Simulation summary

aqueous reaction of water with Si(NH2)2(OH)-NHSiH3 (a model cluster for silicon nitride) that breaks the Si–N bond with the help of H2PO4⁻, 1 M etchant, 3 more waters treated explicitly, associative channel by ωB97M-V/C-PCM//B3LYP-D4 (remark: this method missed its lab check) => Gibbs energy of the third intermediate relative to the separated reactants (adduct, 25 °C) 7.6 kJ/mol, Gibbs energy of the fourth intermediate relative to the separated reactants (adduct, 25 °C) -27.7 kJ/mol, Gibbs energy of the fifth transition state relative to the separated reactants (Si-O breaks, 25 °C) 22.5 kJ/mol, Gibbs energy of the fifth intermediate relative to the separated reactants (adduct, 25 °C) -13.1 kJ/mol, Gibbs energy of the sixth transition state relative to the separated reactants (H transfer, 25 °C) 7.9 kJ/mol, Gibbs energy of the sixth intermediate relative to the separated reactants (adduct, 25 °C) -6.4 kJ/mol
OH⁻-mediated Si–N bond breaking in the Si(OH)3-NH2 cluster model of silicon nitride in water, 1 M etchant, 3 more waters treated explicitly, associative channel by PBE0-D3(BJ)/SMD//B3LYP-D4 (remark: this method missed its lab check) => Gibbs energy of the third intermediate relative to the separated reactants (adduct, 25 °C) -5.6 kJ/mol, Gibbs energy of the fourth transition state relative to the separated reactants (Si-N breaks, 25 °C) -1.1 kJ/mol, Gibbs energy of the product complex relative to the separated reactants (25 °C) -52.2 kJ/mol
aqueous Hf-O scission with HF2⁻ as the etching species (Hf(OH)3-OHf(OH)3 cluster for HfO2), no further explicit waters, etchant at 1 mol/L, a path on which the metal first binds the new group by r2SCAN-D4/SMD//B3LYP-D4 (remark: this method missed its lab check; a structure keeps a stray imaginary mode; includes the metal's uptake of water; the metal may hold too few waters; with so few waters the separated reactants lie too high, so the etchant seems too reactive; forms with a further bridge, which can be much lower, were left out) => Gibbs energy of the third intermediate relative to the separated reactants (with the bond whole and a new group other than water on the metal, 25 °C) -114.3 kJ/mol
the aqueous cleavage of the In-P bond of In(OH)2(H2O)-PH2 (a cluster model of InP) by acetic acid, 3 further explicit waters, etchant at 1 mol/L, a path on which the metal first binds the new group by LC-ωPBE-D3(BJ)/SMD//B3LYP-D4 (remark: this method missed its lab check; includes the metal's uptake of water; the metal may hold too few waters) => Gibbs energy of the third intermediate relative to the separated reactants (with the bond whole and a new group other than water on the metal, 25 °C) -11.8 kJ/mol, Gibbs energy of the product complex relative to the separated reactants (25 °C) -4.8 kJ/mol
the aqueous cleavage of the In-O bond of In(OH)2(H2O)-OZn(OH)(H2O)2 (a cluster model of an oxide of In, Ga, Zn or Sn, such as IGZO or ITO) by HF2⁻, 3 further explicit waters, etchant at 1 mol/L, a path on which the metal first binds the new group by ωB97M-V/SMD//B3LYP-D4 (remark: this method missed its lab check; includes the metal's uptake of water; the metal may hold too few waters; forms with a further bridge, which can be much lower, were left out) => Gibbs energy of the third intermediate relative to the separated reactants (with the bond whole and a new group other than water on the metal, 25 °C) -21.4 kJ/mol, Gibbs energy of the fourth transition state relative to the separated reactants (In-O breaks, 25 °C) -14.4 kJ/mol, Gibbs energy of the product complex relative to the separated reactants (25 °C) -21.0 kJ/mol
two-HF pathway for Hf–O cleavage in the Hf(OH)3-OHf(OH)3 model of HfO2 in aqueous solution, microsolvated by 3 additional H2O, c(preassociated etchant) = 1 mol/L, entering ligand first adds to the metal center by LC-ωPBE-D3(BJ)/SMD//B3LYP-D4 (remark: this method missed its lab check; includes the metal's uptake of water; the metal may hold too few waters; forms with a further bridge, which can be much lower, were left out) => Gibbs energy of the third intermediate relative to the separated reactants (with the bond whole and a new group other than water on the metal, 25 °C) -155.9 kJ/mol, Gibbs energy of the fourth transition state relative to the separated reactants (Hf-O breaks, 25 °C) -148.1 kJ/mol, Gibbs energy of the product complex relative to the separated reactants (25 °C) -186.6 kJ/mol
the aqueous cleavage of the Si-O bond of Si(NH2)3-OSiH3 (a cluster model of silicon oxynitride) by acid hydrolysis with H3O⁺, 3 further explicit waters, etchant at 1 mol/L, associative path by ωB97M-V/C-PCM//B3LYP-D4 (remark: this method missed its lab check) => Gibbs energy of the third intermediate relative to the separated reactants (adduct, 25 °C) -115.4 kJ/mol, Gibbs energy of the fourth transition state relative to the separated reactants (2 H transfers, 25 °C) -15.4 kJ/mol, Gibbs energy of the fourth intermediate relative to the separated reactants (adduct, 25 °C) -13.0 kJ/mol, Gibbs energy of the fifth transition state relative to the separated reactants (Si-O breaks, 25 °C) -9.1 kJ/mol, Gibbs energy of the product complex relative to the separated reactants (25 °C) -70.7 kJ/mol
aqueous cleavage of the Si-O bond of SiF3-OSi(CH3)3 (a cluster model of a silylated oxide or low-k film) by water, +3 explicit H2O, pure H2O, associative by r2SCAN-D4/SMD//B3LYP-D4 (remark: this method missed its lab check) => Gibbs energy of the third intermediate relative to the separated reactants (adduct, 25 °C) 23.5 kJ/mol, Gibbs energy of the fourth transition state relative to the separated reactants (Si-O breaks, 25 °C) 39.1 kJ/mol, Gibbs energy of the product complex relative to the separated reactants (25 °C) 19.9 kJ/mol
aqueous-phase reaction of SiH(NH2)2–NHSiH3 (hydrogen-rich nitride or polysilazane cluster model) with HF plus H3O⁺ that breaks the Si–N bond, 3 extra explicit H2O, [preassociated etchant] = 1 M, associative mechanism by ωB97M-V/SMD//B3LYP-D4 (remark: this method missed its lab check) => Gibbs energy of the third intermediate relative to the separated reactants (adduct, 25 °C) -140.5 kJ/mol, Gibbs energy of the fourth transition state relative to the separated reactants (Si-N breaks, 25 °C) -122.6 kJ/mol, Gibbs energy of the product complex relative to the separated reactants (25 °C) -144.8 kJ/mol
the aqueous cleavage of the Hf-O bond of Hf(OH)3-OAl(OH)2(H2O) (a cluster model of doped or mixed HfO2) by H2O2 (keeping its O-O bond), 3 further explicit waters, etchant at 1 mol/L, a path on which the metal first binds the new group by r2SCAN-D4/SMD//B3LYP-D4 (remark: this method missed its lab check; includes the metal's uptake of water; the metal may hold too few waters; forms with a further bridge, which can be much lower, were left out) => Gibbs energy of the third intermediate relative to the separated reactants (with the bond whole and a new group other than water on the metal, 25 °C) -100.4 kJ/mol, Gibbs energy of the fourth transition state relative to the separated reactants (Hf-O breaks, 25 °C) -54.8 kJ/mol, Gibbs energy of the product complex relative to the separated reactants (25 °C) -63.5 kJ/mol
Si nitride Si-N scission by HF (Si(NH2)2F-NHSiH3 cluster, aqueous phase), 1 M etchant, 4 more waters treated explicitly, associative channel by ωB97M-V/C-PCM//B3LYP-D4 (remark: this method missed its lab check) => Gibbs energy of the third intermediate relative to the separated reactants (adduct, 25 °C) -73.7 kJ/mol, Gibbs energy of the fourth intermediate relative to the separated reactants (adduct, 25 °C) -26.0 kJ/mol, Gibbs energy of the fifth intermediate relative to the separated reactants (adduct, 25 °C) -25.3 kJ/mol, Gibbs energy of the sixth transition state relative to the separated reactants (Si-N breaks, 25 °C) -20.1 kJ/mol, Gibbs energy of the product complex relative to the separated reactants (25 °C) -67.7 kJ/mol
the aqueous cleavage of the Si-N bond of Si(NH2)3-NHSiH3 (a cluster model of silicon nitride) by acid hydrolysis with H3O⁺, 3 further explicit waters, etchant at 1 mol/L, associative path by PBE0-D3(BJ)/SMD//B3LYP-D4 (remark: this method missed its lab check) => Gibbs energy of the third intermediate relative to the separated reactants (adduct, 25 °C) -24.2 kJ/mol, Gibbs energy of the fourth transition state relative to the separated reactants (3 H transfers, 25 °C) -19.2 kJ/mol, Gibbs energy of the fourth intermediate relative to the separated reactants (adduct, 25 °C) -93.6 kJ/mol, Gibbs energy of the fifth intermediate relative to the separated reactants (adduct, 25 °C) -54.8 kJ/mol, Gibbs energy of the sixth transition state relative to the separated reactants (H transfer, 25 °C) -53.6 kJ/mol, Gibbs energy of the sixth intermediate relative to the separated reactants (adduct, 25 °C) -63.4 kJ/mol
H2SO4-promoted Si–N hydrolysis of the silicon nitride model cluster Si(NHSiH3)2(OH)-NHSiH3 in water, 3 extra explicit H2O, [preassociated etchant] = 1 M, associative mechanism by ωB97M-V/SMD//B3LYP-D4 (remark: this method missed its lab check) => Gibbs energy of the third intermediate relative to the separated reactants (adduct, 25 °C) 1.0 kJ/mol, Gibbs energy of the fourth transition state relative to the separated reactants (Si-N breaks, 25 °C) 11.6 kJ/mol, Gibbs energy of the product complex relative to the separated reactants (25 °C) -38.6 kJ/mol
aqueous reaction of water with the SiCN model cluster Si(NH2)3-NHSi(CH3)3 that breaks the Si–N bond, +3 explicit H2O, pure H2O, associative by ωB97M-V/SMD//B3LYP-D4 (remark: this method missed its lab check) => Gibbs energy of the third intermediate relative to the separated reactants (adduct, 25 °C) 9.9 kJ/mol, Gibbs energy of the fourth transition state relative to the separated reactants (Si-N breaks, 25 °C) 16.2 kJ/mol, Gibbs energy of the product complex relative to the separated reactants (25 °C) -39.7 kJ/mol
Si–N bond cleavage by F⁻ in the silicon nitride cluster model Si(NHSiH3)2F-NHSiH3 in aqueous solution, 1 M etchant, 3 more waters treated explicitly, associative channel by PBE0-D3(BJ)/SMD//B3LYP-D4 (remark: this method missed its lab check) => Gibbs energy of the third intermediate relative to the separated reactants (adduct, 25 °C) 56.9 kJ/mol, Gibbs energy of the fourth intermediate relative to the separated reactants (adduct, 25 °C) 57.7 kJ/mol, Gibbs energy of the fourth transition state relative to the separated reactants (Si-N breaks, 25 °C) 59.7 kJ/mol, Gibbs energy of the product complex relative to the separated reactants (25 °C) -13.0 kJ/mol
breaking of the Si-O bond in SiF3-OB(OH)3⁻ (a model cluster for borosilicate glass) by OH⁻ in aqueous solution, 1 M etchant, 3 more waters treated explicitly, associative channel by ωB97M-V/SMD//B3LYP-D4 (remark: this method missed its lab check; continuum solvation is poor at so high a charge) => Gibbs energy of the third intermediate relative to the separated reactants (adduct, 25 °C) -24.2 kJ/mol, Gibbs energy of the fourth transition state relative to the separated reactants (Si-O breaks, 25 °C) -11.6 kJ/mol, Gibbs energy of the product complex relative to the separated reactants (25 °C) -49.1 kJ/mol
aqueous cleavage of the Si-O bond of SiF3-OB(OH)3⁻ (a cluster model of borosilicate glass) by water (helped by H3PO4), 1 M etchant, 3 more waters treated explicitly, associative channel by LC-ωPBE-D3(BJ)/SMD//B3LYP-D4 (remark: this method missed its lab check) => Gibbs energy of the third intermediate relative to the separated reactants (adduct, 25 °C) -1.1 kJ/mol, Gibbs energy of the fourth transition state relative to the separated reactants (Si-O forms, 25 °C) 24.8 kJ/mol, Gibbs energy of the fourth intermediate relative to the separated reactants (adduct, 25 °C) -3.4 kJ/mol, Gibbs energy of the fifth transition state relative to the separated reactants (Si-O breaks, 25 °C) 21.1 kJ/mol, Gibbs energy of the product complex relative to the separated reactants (25 °C) -9.3 kJ/mol
Ti–O bond cleavage in Ti(OH)3-OTi(OH)3 (a cluster model of TiO2) by H3PO4 in aqueous solution, 3 additional explicit waters, etchant concentration 1 mol/L, via initial coordination of the entering group to the metal by ωB97M-V/C-PCM//B3LYP-D4 (remark: this method missed its lab check; includes the metal's uptake of water; the metal may hold too few waters; forms with a further bridge, which can be much lower, were left out) => Gibbs energy of the third intermediate relative to the separated reactants (with the bond whole and a new group other than water on the metal, 25 °C) -15.1 kJ/mol, Gibbs energy of the product complex relative to the separated reactants (25 °C) 17.1 kJ/mol
the aqueous cleavage of the Si-N bond of SiH(NH2)2-NHSiH3 (a cluster model of hydrogen-rich nitride or polysilazane) by HF2⁻, 3 further explicit waters, etchant at 1 mol/L, associative path by DLPNO-CCSD(T)/CBS//B3LYP-D4 plus ωB97M-V/SMD solvation (remark: this method missed its lab check) => Gibbs energy of the third intermediate relative to the separated reactants (adduct, 25 °C) 21.6 kJ/mol, Gibbs energy of the fourth transition state relative to the separated reactants (Si-N breaks, 25 °C) 33.4 kJ/mol, Gibbs energy of the product complex relative to the separated reactants (25 °C) -43.4 kJ/mol
reaction of Ti(OH)3-NH2 (a model cluster for the oxidized titanium nitride surface) with H2O2 in water that breaks the Ti–N bond without O–O cleavage, 3 additional explicit waters, etchant concentration 1 mol/L, via initial coordination of the entering group to the metal by ωB97M-V/SMD//B3LYP-D4 (remark: this method missed its lab check; includes the metal's uptake of water; the metal may hold too few waters) => Gibbs energy of the third intermediate relative to the separated reactants (with the bond whole and a new group other than water on the metal, 25 °C) -53.7 kJ/mol, Gibbs energy of the fourth transition state relative to the separated reactants (Ti-N breaks, 25 °C) -0.3 kJ/mol, Gibbs energy of the product complex relative to the separated reactants (25 °C) -45.1 kJ/mol
NH2O⁻-mediated Si–N bond breaking in the SiF3-NHSiH3 cluster model of silicon nitride in water, 1 M etchant, 3 more waters treated explicitly, associative channel by ωB97M-V/SMD//B3LYP-D4 (remark: this method missed its lab check) => Gibbs energy of the third intermediate relative to the separated reactants (adduct, 25 °C) -35.2 kJ/mol, Gibbs energy of the fourth intermediate relative to the separated reactants (adduct, 25 °C) -51.3 kJ/mol, Gibbs energy of the fifth intermediate relative to the separated reactants (adduct, 25 °C) -85.6 kJ/mol, Gibbs energy of the product complex relative to the separated reactants (25 °C) -90.2 kJ/mol
the aqueous cleavage of the Si-N bond of Si(CH3)(NH2)2-NHSiH3 (a cluster model of SiCN) by H3PO4, 3 further explicit waters, etchant at 1 mol/L, associative path by r2SCAN-D4/SMD//B3LYP-D4 (remark: this method missed its lab check) => Gibbs energy of the third intermediate relative to the separated reactants (adduct, 25 °C) -27.2 kJ/mol, Gibbs energy of the fourth transition state relative to the separated reactants (2 H transfers, 25 °C) -26.4 kJ/mol, Gibbs energy of the fourth intermediate relative to the separated reactants (adduct, 25 °C) -47.0 kJ/mol, Gibbs energy of the fifth transition state relative to the separated reactants (Si-N breaks, 25 °C) -30.8 kJ/mol, Gibbs energy of the product complex relative to the separated reactants (25 °C) -95.0 kJ/mol
the aqueous cleavage of the Si-N bond of Si(NH2)F2-N(SiH3)2 (a cluster model of silicon nitride) by water, 3 further explicit waters, in pure water, associative path by ωB97M-V/SMD//B3LYP-D4 (remark: this method missed its lab check) => Gibbs energy of the third intermediate relative to the separated reactants (adduct, 25 °C) -9.0 kJ/mol, Gibbs energy of the fourth transition state relative to the separated reactants (3 H transfers, 25 °C) 29.4 kJ/mol, Gibbs energy of the fourth intermediate relative to the separated reactants (adduct, 25 °C) -25.7 kJ/mol, Gibbs energy of the fifth transition state relative to the separated reactants (Si-N breaks, 25 °C) -19.5 kJ/mol, Gibbs energy of the product complex relative to the separated reactants (25 °C) -57.8 kJ/mol
Si nitride Si-N scission by HF (Si(NH2)F2-NHSiH3 cluster, aqueous phase), 1 M etchant, 3 more waters treated explicitly, associative channel by r2SCAN-D4/SMD//B3LYP-D4 (remark: this method missed its lab check) => Gibbs energy of the third intermediate relative to the separated reactants (adduct, 25 °C) -84.0 kJ/mol, Gibbs energy of the fourth transition state relative to the separated reactants (Si-N breaks, 25 °C) -54.9 kJ/mol, Gibbs energy of the product complex relative to the separated reactants (25 °C) -80.2 kJ/mol
Si–N bond cleavage by F⁻ in the silicon nitride cluster model Si(OH)3-NH2 in aqueous solution, 1 M etchant, 3 more waters treated explicitly, associative channel by ωB97M-V/SMD//B3LYP-D4 (remark: this method missed its lab check) => Gibbs energy of the third intermediate relative to the separated reactants (adduct, 25 °C) 8.9 kJ/mol, Gibbs energy of the fourth transition state relative to the separated reactants (Si-N breaks, 25 °C) 15.5 kJ/mol, Gibbs energy of the product complex relative to the separated reactants (25 °C) -18.5 kJ/mol
Si nitride Si-N scission by H3PO4 (Si(NH2)3-NHSiH3 cluster, aqueous phase), 1 M etchant, 3 more waters treated explicitly, associative channel by r2SCAN-D4/SMD//B3LYP-D4 (remark: this method missed its lab check) => Gibbs energy of the third intermediate relative to the separated reactants (adduct, 25 °C) -39.5 kJ/mol, Gibbs energy of the fourth transition state relative to the separated reactants (2 H transfers, 25 °C) -35.4 kJ/mol, Gibbs energy of the fourth intermediate relative to the separated reactants (adduct, 25 °C) -54.8 kJ/mol, Gibbs energy of the fifth transition state relative to the separated reactants (Si-N breaks, 25 °C) -33.5 kJ/mol, Gibbs energy of the product complex relative to the separated reactants (25 °C) -102.7 kJ/mol
the aqueous cleavage of the Si-N bond of SiF3-NHSiH3 (a cluster model of silicon nitride) by H2F3⁻, 3 further explicit waters, etchant at 1 mol/L, associative path by ωB97M-V/C-PCM//B3LYP-D4 (remark: this method missed its lab check) => Gibbs energy of the third intermediate relative to the separated reactants (adduct, 25 °C) -53.4 kJ/mol, Gibbs energy of the fourth transition state relative to the separated reactants (H transfer, 25 °C) -34.5 kJ/mol, Gibbs energy of the fourth intermediate relative to the separated reactants (adduct, 25 °C) -42.4 kJ/mol, Gibbs energy of the fifth transition state relative to the separated reactants (Si-N breaks, 25 °C) -19.7 kJ/mol, Gibbs energy of the product complex relative to the separated reactants (25 °C) -55.6 kJ/mol
wet-etch reaction in which liquid water breaks the Si-Si bond of silicon modeled as a Si(OH)3-SiH3 cluster, +2 explicit H2O, pure H2O, associative by LC-ωPBE-D3(BJ)/SMD//B3LYP-D4 (remark: this method missed its lab check; a structure keeps a stray imaginary mode) => Gibbs energy of the third intermediate relative to the separated reactants (with the bond broken and a new group on the center, 25 °C) 101.5 kJ/mol
breaking of the Si–O bond in the SiO2 model compound Si(OH)F2-OSiH3 by the HO2⁻ ion (its O–O bond remaining unbroken) under aqueous conditions, 1 M etchant, 3 more waters treated explicitly, associative channel by ωB97M-V/SMD//B3LYP-D4 (remark: this method missed its lab check) => Gibbs energy of the third intermediate relative to the separated reactants (adduct, 25 °C) 11.5 kJ/mol, Gibbs energy of the fourth transition state relative to the separated reactants (Si-O breaks, 25 °C) 11.6 kJ/mol, Gibbs energy of the product complex relative to the separated reactants (25 °C) -29.4 kJ/mol
Si nitride Si-N scission by H3PO4 (Si(NH2)2F-N(SiH3)2 cluster, aqueous phase), 1 M etchant, 3 more waters treated explicitly, associative channel by LC-ωPBE-D3(BJ)/SMD//B3LYP-D4 (remark: this method missed its lab check) => Gibbs energy of the third intermediate relative to the separated reactants (adduct, 25 °C) -67.4 kJ/mol, Gibbs energy of the fourth intermediate relative to the separated reactants (adduct, 25 °C) -79.6 kJ/mol, Gibbs energy of the fifth transition state relative to the separated reactants (2 H transfers, 25 °C) -37.8 kJ/mol, Gibbs energy of the fifth intermediate relative to the separated reactants (adduct, 25 °C) -70.7 kJ/mol, Gibbs energy of the sixth transition state relative to the separated reactants (Si-N breaks, 25 °C) -51.6 kJ/mol, Gibbs energy of the product complex relative to the separated reactants (25 °C) -81.3 kJ/mol
the aqueous cleavage of the Si-N bond of Si(NH2)2(OH)-NHSiH3 (a cluster model of silicon nitride) by H2SO4, 3 further explicit waters, etchant at 1 mol/L, its parts already together, associative path by LC-ωPBE-D3(BJ)/SMD//B3LYP-D4 (remark: this method missed its lab check) => Gibbs energy of the third intermediate relative to the separated reactants (adduct, 25 °C) -90.3 kJ/mol, Gibbs energy of the fourth intermediate relative to the separated reactants (adduct, 25 °C) -81.8 kJ/mol, Gibbs energy of the fifth transition state relative to the separated reactants (Si-O forms, 25 °C) -55.6 kJ/mol, Gibbs energy of the fifth intermediate relative to the separated reactants (adduct, 25 °C) -111.4 kJ/mol, Gibbs energy of the sixth transition state relative to the separated reactants (Si-N breaks, 25 °C) -81.8 kJ/mol, Gibbs energy of the product complex relative to the separated reactants (25 °C) -115.0 kJ/mol
the aqueous cleavage of the Si-Ge bond of SiH(GeH3)(OH)-GeH3 (a cluster model of SiGe) by HF2⁻, 3 further explicit waters, etchant at 1 mol/L, associative path by r2SCAN-D4/SMD//B3LYP-D4 (remark: this method missed its lab check) => Gibbs energy of the third intermediate relative to the separated reactants (with the bond broken and a new group on the center, 25 °C) 29.1 kJ/mol, Gibbs energy of the product complex relative to the separated reactants (25 °C) -81.9 kJ/mol